Computed values

intermetallic Na5Ca3Pd [P-62m] was studied in r²SCAN, where its mean ε2 of the transitions between bands from 800 to 2500 nm equals 22.2, its mean absorption of a small sphere in water from 700 to 1350 nm equals 3.3 μm² per μm³ and its mean absorption of a small sphere in water from 400 to 700 nm equals 97.6 μm² per μm³.